First-principles data

Q: What does DFT-r2SCAN give for HfZr₂N in Immm, orthorhombic?
A: The ΔH_f is -1.02 eV atom⁻¹.